Calculated properties

compound	space group	theory	relative energy of the chalcopyrite form by the RPA [meV per atom]	absolute RPA energy difference from the chalcopyrite form [meV per atom]
ScNbN2	R-3m	the RPA on a second structure type (on r²SCAN's orbitals)	459	459
rhombohedral Rb1 S2 Sc1	No. 166	the RPA on a second structure type (on r²SCAN's orbitals)	195	195
rhombohedral K1 Sc1 Te2	No. 166	the RPA on a second structure type (on r²SCAN's orbitals)	224	224
rhombohedral C2 Mo1 Ti1	No. 166	the RPA on a second structure type (on r²SCAN's orbitals)	653	653